According to PBE+D3(BJ), SbGaSe$_{2}$Te [Cm] has a volume of 25.4 Å³ per atom.